Within hybrid DFT (HSE06), a neutral germanium-on-palladium antisite defect (Ge$_{\mathrm{Pd}}$) in Sr$_{2}$Pd$_{3}$Ge in R$\bar{3}$m (24 atoms per supercell, pure elements as reference) (remark: doubtful: it includes the strain energy of another functional's geometry) is found to have a defect formation energy of 0.95 eV. Within DFT (r2SCAN), a neutral vacant rhodium site (Vac$_{\mathrm{Rh}}$) (site 2 of 3) in Y$_{4}$Rh$_{3}$Pd in P4/mmm (32 atoms per supercell, pure elements as reference) is found to have a defect formation energy of 1.84 eV. Within mBEEF, a neutral barium-on-yttrium antisite defect (Ba$_{\mathrm{Y}}$) in BaYCu$_{2}$Ge$_{2}$ in P$\bar{3}$m1 (24 atoms per supercell, pure elements as reference) (remark: doubtful: it includes the strain energy of another functional's geometry) is found to have a defect formation energy of 2.85 eV. A neutral S vacancy (site 1 of 2) in Hf3S5Te in P31m (27-atom cell, from the pure elements) was studied in optB88-vdW (remark: doubtful: it includes the strain energy of another functional's geometry), where its defect formation energy equals 4.22 eV.